DFT results

rock-salt zirconium nitride
functional: r²SCAN
remark: not checked against measurements; the phonons aren't converged
ρ₀ × λ, isotropic constant electron mean free path: 6.68 ×10⁻¹⁶ Ω m²

A15 Mo₃Ge
functional: r²SCAN
remark: not checked against measurements
ρ₀ × λ, isotropic constant electron mean free path: 9.41 ×10⁻¹⁶ Ω m²

D022 Al3Ta (space group I4/mmm), r2SCAN structure
functional: HSE06
resistivity–mean free path product for transport along a, constant-λ approximation: 73.3 ×10⁻¹⁶ Ω m²
ρλ along the c axis at constant λ: 68.6 ×10⁻¹⁶ Ω m²
ρ·λ (constant-MFP model, with ρ taken as 3/Tr σ): 71.7 ×10⁻¹⁶ Ω m²

rhombohedral Pd₃Ca₂Ge (space group R3̄m, #166)
functional: PBEsol
remark: not checked against measurements
resistivity–mean free path product for transport along a, constant-λ approximation: 26.1 ×10⁻¹⁶ Ω m²
ρλ along the c axis at constant λ: 12.2 ×10⁻¹⁶ Ω m²
directionally averaged resistivity–mean free path product, constant-λ approximation: 18.9 ×10⁻¹⁶ Ω m²